DFT results

formula & system & theory & remark & turning-point distance for a collision energy of 1 eV [Å] & turning-point distance for a collision energy of 3 eV [Å] & turning-point distance for a collision energy of 10 eV [Å] & turning-point distance for a collision energy of 30 eV [Å] & turning-point distance for a collision energy of 100 eV [Å] \\
\hline
isolated Cl⁰–Hf⁰ atom pair & head-on impact, CM-frame energies, lowest electronic state obtained & scalar-relativistic r2SCAN & not checked against measurements; lacks spin-orbit coupling, which matters here & 1.716 & 1.661 & 1.528 & 1.329 & 1.058 \\